Computed values

initially bare bixbyite Y2O3(111), after adsorbing 3.1 HBr per nm², removal of one surface atom as H2O(g), 1.94 nm² cell / RPBE//r²SCAN+rVV10 (remark: not checked against measurements; a rebuilt layer, which a real surface needn't reach; an upper bound) / minimum removal energy over the sites sampled, any ligands coming from the surface 1.05 eV
initially bare 4H-SiC(11-20), after adsorbing 7.5 HF per nm², removal of one surface atom as SiF(g), 1.07 nm² cell / RPBE//r²SCAN+rVV10 (remark: not checked against measurements; an upper bound) / minimum removal energy over the sites sampled, any ligands coming from the surface 7.77 eV